Computed values

Compound  Symmetry  Method  Result
Sc2Pt5Au  #55  r2SCAN meta-GGA  electric field gradient V_zz at Au -10.8 ×10²¹ V/m²; quadrupole asymmetry parameter for gold 0.04; magnitude of the Au quadrupole coupling constant 142 MHz; highest nuclear quadrupole resonance frequency of gold 71.2 MHz
CsGdHgTe3  #63  r2SCAN+rVV10  electric field gradient V_zz at Hg -13.2 ×10²¹ V/m²; quadrupole asymmetry parameter for mercury 0.51; magnitude of the Hg quadrupole coupling constant 123 MHz; highest nuclear quadrupole resonance frequency of mercury 64.3 MHz
Ni2PtSi4  R-3m  r2SCAN meta-GGA  electric field gradient V_zz at Pt -29.8 ×10²¹ V/m²; quadrupole asymmetry parameter for platinum 0.00
LaPd6Au  #123  r2SCAN meta-GGA  electric field gradient V_zz at Au -3.21 ×10²¹ V/m²; quadrupole asymmetry parameter for gold 0.00